| Crystal | Space group | Case | Method | Remark | Result | experiment |
|---|---|---|---|---|---|---|
| SnHfNb2S8 | P2/m | neutral Nb vacancy (site 1 of 2), 24-atom cell | MS-B86bl | doubtful: the cell, or its vacuum, may be too small for this result | density of electronic states g(E) within roughly 0.4 eV on either side of the Fermi level 0.441 states/eV per atom | - |
| In<sub>6</sub>GaSn<sub>2</sub> | C2/m | - | HSE06 | doubtful | density of electronic states g(E) within roughly 0.2 eV on either side of the Fermi level 0.360 states/eV per atom | - |
| InAl<sub>2</sub>P<sub>2</sub>As | Cm | V<sub>P</sub><sup>0</sup> defect (next to 2 Al and 2 In), 36-atom cell | HSE06 | - | calculated maximum bandgap in the neighbourhood of the Fermi energy 1.592 eV; calculated highest occupied to lowest unoccupied eigenvalue gap 0.000 eV | - |
| Ni<sub>3</sub>AuBi<sub>8</sub> (0001) | R-3 | 7.5 Å film | GGA-PBEsol | doubtful: the cells may differ in a second way, such as a distortion that only some of them made, so their differences needn't come from the stated change | specific surface energy 0.8 J/m² | - |
| SrBeAsH | P3m1 | (11-20) surface, 7.9 Å film | r2SCAN+D3(BJ) | - | ionization energy 4.3 eV | - |
| TiNb (110) | I4/mmm | 4.9 Å film | r2SCAN+SOC | - | density of electronic states g(E) within roughly 0.2 eV on either side of the Fermi level 1.230 states/eV per atom | - |
| Ca<sub>2</sub>ZnO<sub>3</sub> (110) | Cmc2<sub>1</sub> | 11.2 Å film | HSE12s | doubtful: the cells may differ in a second way, such as a distortion that only some of them made, so their differences needn't come from the stated change | E<sub>vac</sub> − E<sub>CBM</sub> 1.3 eV | - |
| SnTeS4 | P2/m | sheet, 4 layers | optPBE-vdW | - | ionization energy 6.1 eV | - |
| Ag<sub>2</sub>CdSnTe<sub>3</sub>Se | Cm | - | GGA-PBEsol | - | enthalpy of formation -0.2 eV per atom | - |
| BaNiSi (001) | Cmce | 7.5 Å film | BEEF-vdW | doubtful: it includes the strain energy of another functional's geometry | specific surface energy 1.1 J/m² | - |
| Ba<sub>2</sub>BiNbO<sub>6</sub> | C2/c | Ca<sub>Ba</sub> defect (site 2 of 2), 1 in 8 | optB88-vdW | doubtful: it includes the strain energy of another functional's geometry | substitution energy E<sub>sub</sub> 0.3 eV | - |
| disilver selenide (100) | Pnma | 10.5 Å film | GGA-PBEsol | doubtful: the cells may differ in a second way, such as a distortion that only some of them made, so their differences needn't come from the stated change | calculated VBM–CBM gap 0.5 eV | bulk Ag2Se (P212121): band gap = 0.08 eV (293 K) |
| Hf<sub>3</sub>Zr<sub>4</sub>TaN<sub>8</sub> | R-3m | - | r2SCAN+rVV10 | - | density of electronic states g(E) within roughly 0.4 eV on either side of the Fermi level 0.314 states/eV per atom | - |
| UMoC<sub>2</sub> | Pnma | - | r2SCAN+SOC | - | density of electronic states g(E) within roughly 0.4 eV on either side of the Fermi level 0.939 states/eV per atom | - |
| Tl<sub>2</sub>Hg<sub>3</sub>Se<sub>4</sub> | C2/c | V<sub>Tl</sub><sup>0</sup> defect, 36-atom cell, from the pure elements | BEEF-vdW | doubtful: it includes the strain energy of another functional's geometry | E<sub>form</sub> 1.5 eV | - |
| PdAu<sub>4</sub>In | - | (100) slab, about 9 Å thick (on the ordered crystal's own axes), with Ni for the outermost Au | r²SCAN | - | net magnetization 0.3 μ_B/atom | - |